With r2SCAN, we obtain for H as an interstitial at the interface of SiO2 on Si(001), abrupt model (1.69×10¹⁴ per cm²) (remark: another sort of site lies lower; a nearly equal site gives another shift; energies inside the oxide are probably several eV too high; an idealized interface; this method failed its lab check) an energy of an interstitial in bulk Si relative to the main interface site of 0.09 eV, a ΔE (main interface site → interfacial interstitial site) of 0.00 eV, a site preference energy for O substitution in the interface, measured from the main interface site of -0.61 eV, an E_rel (O site, SiO₂ interior, main interface site = 0) of 0.47 eV and an interstitial site energy in the bulk-like region of SiO₂, referenced to the main interfacial site of 0.68 eV.

Calculations on As_Si at the Sc₃Si₅(112̄0)/Si(001) interface (at a coverage of 1.12 × 10¹⁴ atoms cm⁻²) with HSE06 (remark: an idealized interface; the same calculation in r2SCAN failed its lab check) yield an energy on the substitutional site in the interior of Si relative to the main interface site of 1.40 eV, a substitutional impurity energy in the third atomic plane of silicon, referenced to the principal interface site of 0.91 eV, an energy relative to the main interface site (Si site, third atomic layer of Sc₃Si₅) of 0.00 eV and an E_rel (Si site, Sc₃Si₅ interior, main interface site = 0) of 0.37 eV.

With HSE06, we obtain for the Fe-for-Al or Fe-for-Ga substitution at the heterointerface of AlAs on (001)-oriented GaAs (at a coverage of 1.56 × 10¹⁴ atoms cm⁻²) an E_rel (Ga site, GaAs interior, main interface site = 0) of 0.00 eV, an energy to move the impurity from the main interface site to the Ga site in the fourth atomic layer of GaAs of 0.01 eV, an E(Ga site, 2nd GaAs atomic layer) − E(main interface site) of 0.00 eV and an E_rel (Al site, AlAs interior, main interface site = 0) of 0.01 eV.

Calculations on titanium impurity on the Si site at an abrupt Si(001)/SiO₂ interface (at a coverage of 1.69 × 10¹⁴ atoms cm⁻²) with r2SCAN (remark: another sort of site lies lower; energies inside the oxide are probably several eV too high; an idealized interface; this method failed its lab check) yield an energy of an interstitial in bulk Si relative to the main interface site of 2.15 eV, an energy on the substitutional site in the interior of Si relative to the main interface site of 2.79 eV, an energy change on moving the solute from the main interface site to a substitutional site in the 6th Si atomic layer of 2.77 eV, a substitutional impurity energy in the third atomic plane of silicon, referenced to the principal interface site of 2.79 eV, a substitutional impurity energy in the first atomic plane of silicon, referenced to the principal interfacial site of 0.34 eV and a site preference energy for Si substitution in the interface, measured from the main interface site of 0.00 eV.

Calculations on Ti(0001)/4H-SiC(0001) contact with N substituted for C at the interface (at a coverage of 3.05 × 10¹⁴ atoms cm⁻²) with HSE06 (remark: an idealized interface; the same calculation in r2SCAN failed its lab check on Si and Ge) yield a ΔE(X_C, 4H-SiC bulk) vs. main interface site of 0.95 eV, an energy difference with respect to the main interface site for an impurity on an C lattice site in the fourth atomic plane of the 4H polytype of SiC of 0.49 eV and a substitutional impurity energy on the C site in the second atomic layer of 4H-SiC, relative to the main interface site of 0.00 eV.

Calculations on Sn in place of Si at the interface of TiSi(101) on Si(001) (1.69×10¹⁴ per cm²) with r2SCAN (remark: an idealized interface; this method failed its lab check) yield an energy on the substitutional site in the interior of Si relative to the main interface site of 0.29 eV, an E(Si site, 7th Si atomic layer) − E(main interface site) of 0.26 eV, a substitutional impurity energy in the third atomic plane of silicon, referenced to the principal interface site of 0.19 eV, an energy change on moving the impurity from the main interface site to a substitutional site in the second atomic layer of Si of 0.12 eV, a substitutional impurity energy in the first atomic plane of silicon, referenced to the principal interfacial site of 0.15 eV and an energy with respect to the main interfacial site when replacing silicon in the first atomic layer of TiSi of 0.00 eV.

Calculations on Pb in place of Ge or Si at the interface of Si0.5Ge0.5 on Ge(001) (1.55×10¹⁴ per cm²) with HSE06 (remark: the alloy is an ordered stand-in) yield an energy on the substitutional site in the interior of Ge relative to the main interface site of 0.02 eV, a substitutional impurity energy in the third atomic plane of germanium, referenced to the principal interface site of 0.01 eV, an energy change on moving the impurity from the main interface site to a substitutional site in the second atomic layer of Ge of 0.00 eV and an E_rel (Si site, Si₀.₅Ge₀.₅ interior, main interface site = 0) of 0.04 eV.

With HSE06, we obtain for CoSi₂(001)/Si(001) contact with a half-monolayer Co interface layer and Pt dopant on the interfacial Co site (at a coverage of 1.69 × 10¹⁴ atoms cm⁻²) (remark: the contact is strongly strained; an idealized interface; the same calculation in r2SCAN failed its lab check) an energy with respect to the main interfacial site when replacing cobalt in the first atomic layer of CoSi₂ of 0.00 eV and an E_rel (Co site, CoSi₂ interior, main interface site = 0) of 0.15 eV.

Calculations on substitutional Y on the Ni site at the NiSi₀.₅Ge₀.₅(101̄)/Si₀.₅Ge₀.₅(111) interface (at a coverage of 1.88 × 10¹⁴ atoms cm⁻²) with r2SCAN (remark: another sort of site lies lower; a lone dopant may differ; an idealized interface; this method failed its lab check) yield an E_rel (Si site, Si₀.₅Ge₀.₅ interior, main interface site = 0) of 2.87 eV, a ΔE (main interface site → interfacial interstitial site) of -0.13 eV, an energy with respect to the main interfacial site when replacing germanium in the first atomic layer of NiSi₀.₅Ge₀.₅ of -0.08 eV, an E(Ni site, 2nd NiSi₀.₅Ge₀.₅ atomic layer) − E(main interface site) of 0.00 eV, an E_rel (Ni site, NiSi₀.₅Ge₀.₅ interior, main interface site = 0) of 2.05 eV and an E_rel (Ge site, NiSi₀.₅Ge₀.₅ interior, main interface site = 0) of 1.12 eV.

With r2SCAN, we obtain for O as an interstitial at the interface of GaP on Si(001) (1.69×10¹⁴ per cm²) an energy of an interstitial in bulk Si relative to the main interface site of 0.20 eV, a ΔE (main interface site → interfacial interstitial site) of 0.00 eV and an interstitial site energy in the bulk-like region of GaP, referenced to the main interfacial site of 1.60 eV.

Calculations on the SiO₂/Si₀.₅Ge₀.₅(001) heterojunction with an interfacial F interstitial (at a coverage of 1.62 × 10¹⁴ atoms cm⁻²) with r2SCAN (remark: another sort of site lies lower; energies inside the insulator are largely the cost of charging the slab; a lone dopant may differ; an idealized interface; this method failed its lab check) yield an interstitial site energy in the bulk-like region of Si₀.₅Ge₀.₅, referenced to the main interfacial site of 1.67 eV, a ΔE (main interface site → interfacial interstitial site) of 0.00 eV, a site preference energy for O substitution in the interface, measured from the main interface site of -0.12 eV, an interstitial site energy in the bulk-like region of SiO₂, referenced to the main interfacial site of 2.48 eV and an E_rel (O site, SiO₂ interior, main interface site = 0) of 1.03 eV.

Calculations on Ga in place of Si at the interface of NiSi2(111) on Si(111), type A (1.95×10¹⁴ per cm²) with HSE06 (remark: an idealized interface; the same calculation in r2SCAN failed its lab check) yield an energy on the substitutional site in the interior of Si relative to the main interface site of 0.92 eV, a substitutional impurity energy in the third atomic plane of silicon, referenced to the principal interface site of 0.80 eV, an energy with respect to the main interfacial site when replacing silicon in the first atomic layer of NiSi₂ of 0.09 eV, an energy relative to the main interface site (Si site, third atomic layer of NiSi₂) of 0.00 eV and an E_rel (Si site, NiSi₂ interior, main interface site = 0) of -0.50 eV.

With r2SCAN, we obtain for the Ge/Si(001) heterojunction with Be on an interfacial Ge or Si site (at a coverage of 1.69 × 10¹⁴ atoms cm⁻²) an energy change on moving the impurity from the main interface site to a substitutional site in the second atomic layer of Ge of 0.00 eV and an energy on the substitutional site in the interior of Ge relative to the main interface site of -0.24 eV.

Calculations on interstitial K at the SiO₂/Si(001) interface, abrupt model (at a coverage of 1.69 × 10¹⁴ atoms cm⁻²) with HSE06 (remark: energies inside the insulator are largely the cost of charging the slab; a lone dopant may differ; an idealized interface; this method failed its lab check) yield an energy of an interstitial in bulk Si relative to the main interface site of 4.31 eV and a ΔE (main interface site → interfacial interstitial site) of 0.00 eV.

With r2SCAN, we obtain for interstitial Cl at the NiGe(101)/Ge(111) interface (at a coverage of 1.79 × 10¹⁴ atoms cm⁻²) (remark: another sort of site lies lower; a lone dopant may differ; an idealized interface; this method failed its lab check) an energy of an interstitial in bulk Ge relative to the main interface site of 2.55 eV, an energy with respect to the main interfacial site when replacing germanium in the first atomic layer of NiGe of -0.48 eV, a ΔE (main interface site → interfacial interstitial site) of 0.00 eV, an E_rel (Ge site, NiGe interior, main interface site = 0) of 1.89 eV and an interstitial site energy in the bulk-like region of NiGe, referenced to the main interfacial site of 3.88 eV.

Calculations on the Fe-for-Ga or Fe-for-In substitution at the heterointerface of In₀.₂₅Ga₀.₇₅As on (001)-oriented GaAs (at a coverage of 1.56 × 10¹⁴ atoms cm⁻²) with HSE06 yield an E_rel (Ga site, GaAs interior, main interface site = 0) of 0.11 eV, an energy with respect to the main interfacial site when replacing gallium in the first atomic layer of GaAs of 0.07 eV, an E(Ga site, 2nd In₀.₂₅Ga₀.₇₅As atomic layer) − E(main interface site) of 0.00 eV and an E_rel (Ga site, In₀.₂₅Ga₀.₇₅As interior, main interface site = 0) of -0.01 eV.

With r2SCAN, we obtain for NiSi₀.₅Ge₀.₅(010) contact on Si₀.₅Ge₀.₅(001) with Sb at the Ge or Si site of the interface (at a coverage of 1.62 × 10¹⁴ atoms cm⁻²) (remark: an idealized interface; this method failed its lab check) an E_rel (Si site, Si₀.₅Ge₀.₅ interior, main interface site = 0) of 0.89 eV, an E_rel (Ge site, Si₀.₅Ge₀.₅ interior, main interface site = 0) of 0.86 eV, an energy at the Si site in the seventh atomic layer of Si₀.₅Ge₀.₅ relative to the main interface site of 0.72 eV, an energy relative to the main interface site (Ge site, third atomic layer of Si₀.₅Ge₀.₅) of 0.30 eV, an E(Ge site, 2nd Si₀.₅Ge₀.₅ atomic layer) − E(main interface site) of 0.14 eV and an E(Si site, 2nd Si₀.₅Ge₀.₅ atomic layer) − E(main interface site) of 0.13 eV.

With r2SCAN, we obtain for the La-for-Ge or La-for-Si substitution at the heterointerface of SiO₂ on (001)-oriented Si₀.₅Ge₀.₅ (at a coverage of 1.62 × 10¹⁴ atoms cm⁻²) (remark: energies inside the insulator are largely the cost of charging the slab; a lone dopant may differ; an idealized interface; this method failed its lab check) an E_rel (Si site, Si₀.₅Ge₀.₅ interior, main interface site = 0) of 2.73 eV, a relative energy (Si-site substitution in the 6th Si₀.₅Ge₀.₅ atomic layer vs. main interfacial site) of 2.75 eV, an energy relative to the main interface site (Si site, third atomic layer of Si₀.₅Ge₀.₅) of 2.78 eV, an E(Ge site, 2nd Si₀.₅Ge₀.₅ atomic layer) − E(main interface site) of 3.20 eV, an E(Si site, 2nd Si₀.₅Ge₀.₅ atomic layer) − E(main interface site) of 3.06 eV and an energy with respect to the main interfacial site when replacing silicon in the first atomic layer of Si₀.₅Ge₀.₅ of 0.00 eV.

Calculations on As_Si substitutional impurity at the CoSi(001)∥Si(001) interface (at a coverage of 1.35 × 10¹⁴ atoms cm⁻²) with r2SCAN (remark: a nearly equal site gives another shift; the contact is strongly strained; an idealized interface; this method failed its lab check) yield an energy on the substitutional site in the interior of Si relative to the main interface site of 0.80 eV, an energy change on moving the solute from the main interface site to a substitutional site in the 6th Si atomic layer of 0.62 eV, a substitutional impurity energy in the third atomic plane of silicon, referenced to the principal interface site of 0.23 eV, an energy change on moving the impurity from the main interface site to a substitutional site in the second atomic layer of Si of 0.02 eV, a substitutional impurity energy in the first atomic plane of silicon, referenced to the principal interfacial site of 0.00 eV and an E_rel (Si site, CoSi interior, main interface site = 0) of 2.02 eV.

Calculations on La in place of Ti at the interface of C49-TiSi2(131) on Si(111) (1.3×10¹⁴ per cm²) with HSE06 (remark: an idealized interface; the same calculation in r2SCAN failed its lab check) yield an E(X_Ti, first atomic layer of C49-TiSi₂) − E(X, main interface site) of 0.00 eV and a relative energy of a dopant substituting for Ti in bulk C49-TiSi₂ (main interface site = 0) of 3.30 eV.

Calculations on Ge_Si at the NiSi(010)/Si(001) interface (at a coverage of 1.69 × 10¹⁴ atoms cm⁻²) with r2SCAN (remark: an idealized interface; this method failed its lab check) yield an energy on the substitutional site in the interior of Si relative to the main interface site of 0.02 eV, an E(Si site, 7th Si atomic layer) − E(main interface site) of 0.02 eV, a substitutional impurity energy in the third atomic plane of silicon, referenced to the principal interface site of 0.00 eV, an energy change on moving the impurity from the main interface site to a substitutional site in the second atomic layer of Si of 0.01 eV, a substitutional impurity energy in the first atomic plane of silicon, referenced to the principal interfacial site of 0.00 eV and an E_rel (Si site, NiSi interior, main interface site = 0) of 0.46 eV.

Calculations on Be in place of Ga at the interface of Au(001) on GaAs(001) (1.56×10¹⁴ per cm²) with HSE06 (remark: a nearly equal site gives another shift; an idealized interface; the same calculation in r2SCAN failed its lab check on Si and Ge) yield an E_rel (Ga site, GaAs interior, main interface site = 0) of 0.54 eV, an energy relative to the main interface site (Ga site, third atomic layer of GaAs) of 0.00 eV and an energy with respect to the main interfacial site when replacing gallium in the first atomic layer of GaAs of 0.02 eV.

With r2SCAN, we obtain for substitutional As on Ge or Si sites at the Si₀.₅Ge₀.₅/Ge(001) interface (at a coverage of 1.55 × 10¹⁴ atoms cm⁻²) (remark: the alloy is an ordered stand-in) an E(Si site, 2nd Si₀.₅Ge₀.₅ atomic layer) − E(main interface site) of 0.08 eV, an E_rel (Si site, Si₀.₅Ge₀.₅ interior, main interface site = 0) of 0.03 eV and an E_rel (Ge site, Si₀.₅Ge₀.₅ interior, main interface site = 0) of -0.06 eV.

With HSE06, we obtain for substitutional As on the Si site at the CoSi₂(001)/Si(001) interface, sevenfold structure (at a coverage of 1.69 × 10¹⁴ atoms cm⁻²) (remark: the contact is strongly strained; an idealized interface; the same calculation in r2SCAN failed its lab check) an energy on the substitutional site in the interior of Si relative to the main interface site of 0.68 eV, a substitutional impurity energy in the third atomic plane of silicon, referenced to the principal interface site of 0.00 eV and an E_rel (Si site, CoSi₂ interior, main interface site = 0) of 0.66 eV.